DFT results

Q: What does r2SCAN give for YPdCu (C2/m)?
A: The NN Cu–Cu separation is 2.42 Å, the NN Pd–Cu separation is 2.52 Å and the NN Y–Cu separation is 2.97 Å.

Q: What does r2SCAN+U shifted to the HSE06 gap give for Sr2MnSi2O7 (P-421m)?
A: The photon energy at which the direct absorption coefficient reaches 1 μm⁻¹ is 6.20 eV, the calculated absorption onset relative to the band gap is 1.85 eV, the photon energy at which the direct absorption coefficient reaches 10 μm⁻¹ is 6.93 eV, the optical absorption coefficient for vertical transitions at a wavelength of 589 nm is 0.00 per μm and the ideal solar cell efficiency η (thickness L = 0.5 μm, direct absorption) is 0.0 %.

Q: What does r2SCAN give for triclinic V3S5 (P1)?
A: The elastic stiffness constant C11 is 176 GPa, the elastic stiffness constant C12 is 24.2 GPa, the elastic stiffness constant C13 is 30.1 GPa, the elastic stiffness constant C22 is 92.3 GPa, the elastic stiffness constant C23 is 29.1 GPa and the elastic stiffness constant C33 is 138 GPa.

Task: estimate the r2SCAN+U+rVV10 result for trigonal MnLiKBr6 (P312).
Answer: Br-site V_zz 42.7 ×10²¹ V/m², (V_xx − V_yy)/V_zz at the Br site 0.16, size of the Br NMR quadrupolar coupling C_Q 318 MHz and Br NQR frequency ν_NQR (highest line) 160 MHz

Q: What does r2SCAN give for monoclinic Ag6TeSe2 (C2/c)?
A: The number of 4d electrons per silver atom in filled states is 9.9, the Ag 4d-band center vs. E_F (occupied states) is -4.23 eV, the number of 5s electrons per tellurium atom in filled states is 1.8, the Te 5s-band center vs. E_F (occupied states) is -11.52 eV, the number of 5p electrons per tellurium atom in filled states is 4.8 and the Te 5p-band center vs. E_F (occupied states) is -2.84 eV.

Q: What does r2SCAN give for Zr3Co2Pd (P4/mmm)?
A: The number of 4d electrons per zirconium atom in filled states is 3.1, the Zr 4d-band center vs. E_F (occupied states) is -2.34 eV, the number of 3d electrons per cobalt atom in filled states is 7.7, the Co 3d-band center vs. E_F (occupied states) is -2.46 eV, the number of 4d electrons per palladium atom in filled states is 9.2 and the Pd 4d-band center vs. E_F (occupied states) is -3.85 eV.

Q: What does r2SCAN give for orthorhombic Bi6Zr5Sc5 (Amm2)?
A: The volume is 24.2 Å^3/atom.

Q: What does r2SCAN give for tetragonal Ga2Zn6Sr (P4/mmm)?
A: The spectral width of the hyperbolic regime is 0.00 eV and the mean interband ε″ (800–2500 nm) is 34.